DFT results

We ran binary-encounter-Bethe (BEB) theory on Hartree-Fock orbitals with an ωB97M-V threshold on gaseous MoF6 (name: molybdenum hexafluoride) (remark: not checked against measurements; Hartree-Fock's electronic state may differ from DFT's) and found that its total electron-impact ionization cross section at 500 eV is 5.68 Å² and its total electron-impact ionization cross section at 1000 eV is 3.68 Å².